Computed values

P-type transport in Ba4Nb2O9 (P6_3/m) was studied in r2SCAN with spin–orbit coupling (remark: The holes are so heavy that they may hop rather than move in bands, which the calculation assumes), where its Seebeck coefficient at 300 K (doping 1e+18 per cm³) equals 764 μV/K, its Seebeck coefficient at 300 K (doping 1e+19 per cm³) equals 566 μV/K, its Seebeck coefficient at 300 K (doping 1e+20 per cm³) equals 367 μV/K and its Seebeck coefficient at 300 K (doping 1e+21 per cm³) equals 167 μV/K.

Within r2SCAN, pentatitanium trisilicide (I4/mcm) (remark: without LO-TO splitting) is found to have a highest zone-center phonon frequency of 455 cm-1.

Ca2RhTiO6 (P2_1/c) (at 300 K) was studied in r2SCAN, where its lattice thermal conductivity equals 6.4 W/(m K), its isotopically pure lattice thermal conductivity equals 6.4 W/(m K), its lattice thermal conductivity in 100 nm grains equals 4.5 W/(m K), its lattice thermal diffusivity equals 2.2 mm²/s, its isochoric heat capacity equals 2.93 MJ/(m³ K) and its heat capacity weighted anharmonic linewidth percent of frequency equals 2.5.

Within PBEsol, EuAg4In8 (I4/mmm) is found to have a current weighted mean free path at 300 K of 7.7 nm and a size of the currents spin polarisation of 0.0 %.

SnTeSe4 (C2/m) was studied in r2SCAN+rVV10, where its energy above hull equals 15 meV/atom, its cohesive energy equals 3.01 eV/atom, its density equals 5.74 g/cm³ and its formation energy with spin-orbit coupling equals -0.205 eV/atom.

PbS3 (P2_1/m) was studied in HSE06, where its electronic permittivity equals 10.5, its refractive index equals 3.24, its birefringence equals 0.842, its reflectance below the gap equals 0.279 and its electronic polarisability equals 18.5 Å³ per formula unit.

CrPSeS3 (C2/m) (at 300 K) was studied in r2SCAN+rVV10, where its lattice thermal conductivity equals 8.8 W/(m K), its isotopically pure lattice thermal conductivity equals 8.9 W/(m K), its lattice thermal conductivity in 100 nm grains equals 4.7 W/(m K), its lattice thermal diffusivity equals 5.1 mm²/s, its isochoric heat capacity equals 1.71 MJ/(m³ K) and its heat capacity weighted anharmonic linewidth percent of frequency equals 0.59.

Within r2SCAN, Cs2ZnRu(CN)6 (Fm-3m) (remark: has imaginary modes) is found to have an electronic permittivity of 2.95, a refractive index of 1.72, a birefringence of 0.000, a reflectance below the gap of 0.070, an electronic polarisability of 28.0 Å³ per formula unit and a highest polar longitudinal frequency of 2154 cm-1.